Computed values

With r²SCAN, we obtain for La3RhC4 [C2/m] a density of states at the Fermi level of 0.22 per eV per atom.

With r²SCAN, we obtain for Al12Si [Im-3] a density of states at the Fermi level of 0.41 per eV per atom.